Calculated properties

| Compound | Case | Functional | Remark | Isotropic part of the ¹³⁹La hyperfine tensor [MHz] | Lanthanum-139 axial hyperfine parameter b (with A∥ = a + 2b) [MHz] |
|---|---|---|---|---|---|
| A-La₂O₃ | Hf–vacancy defect pair (Hf_{La}–V_{La}), charge +1, spin 1/2, about C1 symmetry, nucleus: La with 7 O at 2.28 to 2.80 Å, 4.0 Å from the atom with the most spin | DD-PBE0 on HSE06 geometries | a lower, rearranged state exists; the isotropic part lacks core polarization | -3.61 | 0.92 |